Simulation summary

PBE+D3(BJ) gives ZnSnO2 (space group P4mm) an atomic volume of 16.8 Å³/atom.